Calculated properties

compound, symmetry, theory, wavelength of the dip in R(λ) [nm], reflectivity at the dip [%]
La2ZrIrP2O2, P-4m2, r²SCAN, 580, 24
Sr2CuSbP, Cmc21, r²SCAN+rVV10, 650, 26
Ti3Ru2Sn3, P-62m, r²SCAN, 450, 54
D024 HfPt3, P63/mmc, r²SCAN, 480, 52